Task: estimate the r2SCAN+rVV10 with HSE06 band edges result for monolayer α-In2Se3 (octahedral In down) on Ta(110) (remark: the sheet didn't stay whole; this method failed a lab check: a barrier's change between two contacts, against spectra).
Answer: electron Schottky barrier 0.562 eV and hole Schottky barrier 0.976 eV

Q: What does r2SCAN+rVV10 give for I-42d MgSiAs2(101) on I-42d AgAlSe2(101), fit 3 (remark: this method missed its lab check)?
A: The VBO (MgSiAs2 − AgAlSe2) is -0.06 eV and the CBO (MgSiAs2 − AgAlSe2) is -0.39 eV.